Ca1 O2 Y2(107) (I4/mmm, no. 139) | r²SCAN+rVV10 | surface energy 0.87 J/m²